DFT results

Y6IrO12 [R-3, #148], +1.5% uniaxial strain along [0001]; GGA-PBEsol; hole effective mass (harmonic mean over directions) 2.945 mₑ; max. atomic spin moment ms 1.548 μB; strain energy Es 1.662 meV atom⁻¹; uniaxial stress σ (positive in tension) 2.810 GPa
C22H12S4 [P-1, #2], at 4 GPa; r²SCAN+D3(BJ) (remark: doubtful: the cell isn't fully relaxed); hole effective mass (harmonic mean over directions) 3.355 mₑ
HfO2 (hafnium oxide) [Pca21, #29], -0.75% uniaxial strain along [001]; mBJ; hole effective mass (harmonic mean over directions) 2.086 mₑ
Ba4AgAuO6 [Cmcm, #63], at 15 GPa; r²SCAN; hole effective mass (harmonic mean over directions) 0.645 mₑ
Mg2Al2S3Te2 [P-3m1, #164]; BEEF-vdW; hole effective mass (harmonic mean over directions) 0.435 mₑ; Hill shear modulus 13.68 GPa; Hill-averaged Young's modulus 34.23 GPa; elastic constant C11 81.43 GPa; elastic constant C12 26.08 GPa
Li2ZnBr2I2 [P1], -1% uniaxial strain along [010]; GGA-PBEsol; hole effective mass (harmonic mean over directions) 0.989 mₑ; strain energy Es 0.087 meV atom⁻¹; uniaxial stress σ (positive in tension) -0.092 GPa
Zn7HgSe7Te [P3m1, #156]; r²SCAN; hole effective mass (harmonic mean over directions) 0.330 mₑ
Mg3SnSi2O8 [C2/m, #12], +2% biaxial strain in the (100) plane, other dimensions held; r²SCAN; hole effective mass (harmonic mean over directions) 2.483 mₑ; strain energy Es 7.629 meV atom⁻¹; average in-plane normal stress (+ tensile, − compressive) 5.206 GPa
Ag3CuS2 [I41/a, #88], +0.8% biaxial strain in the (001) plane; mTASK (remark: doubtful); hole effective mass (harmonic mean over directions) 1.135 mₑ
Cs2MgSnTe4 [I-42m, #121]; r²SCAN-L; hole effective mass (harmonic mean over directions) 0.645 mₑ
C10H8N2S [P-1], at 3 GPa; r²SCAN+D3(BJ) (remark: doubtful: two programs disagree under rVV10); hole effective mass (harmonic mean over directions) 2.718 mₑ
CuFeBr2I2 [P1, #1], +2% biaxial strain in the (010) plane; HSE; hole effective mass (harmonic mean over directions) 2.471 mₑ; max. atomic spin moment ms 3.933 μB; strain energy Es 1.255 meV atom⁻¹; average in-plane normal stress (+ tensile, − compressive) 0.258 GPa
C18H12P4 [P-1, #2], at 1 GPa; r²SCAN+D3(BJ); hole effective mass (harmonic mean over directions) 0.815 mₑ
BiAs3Se6 [P21/m], -1.5% biaxial strain in the (001) plane; GGA-PBEsol (remark: doubtful: it relaxed to a cell whose proportions differ from the given one's by over 8%); hole effective mass (harmonic mean over directions) 0.479 mₑ; strain energy Es 2.834 meV atom⁻¹; average in-plane normal stress (+ tensile, − compressive) -1.179 GPa
BaYLiTe3 [P21/m, #11]; AM05 (remark: doubtful); hole effective mass (harmonic mean over directions) 0.623 mₑ
cubic potassium cadmium fluoride [Pm-3m, #221]; MS-B86bl (remark: doubtful); hole effective mass (harmonic mean over directions) 1.076 mₑ